polar orthorhombic (Pca21) ZrO2 with Ce on 12.5% of the cation sites, clamped to the polar phase's (111) plane at -2% biaxial strain, in its own lowest orientation, one quasi-random Zr28Ce4O64 cell; HSE06 on r2SCAN+rVV10 geometries (remark: not checked against measurements); energy of the highest filled state with respect to the polar Pca2_1 film's, with the anions as the alignment reference: 0.00 eV; CBM position referenced to the CBM of the polar Pca21 film, using anion alignment: 0.00 eV